[PET-MAD-S 1.6 (machine-learned potential)] CaInLaLi (space group P4/nmm, no. 129): energy relative to the ordered F-43m structure = 12.83 meV per atom
[DFT (PBEsol)] O19Ta7Y (space group P-6c2, no. 188), +1.5% (0001) biaxial strain: strain energy = 7.310 meV per atom, average in-plane stress (σxx + σyy)/2 (tensile > 0) = 6.109 GPa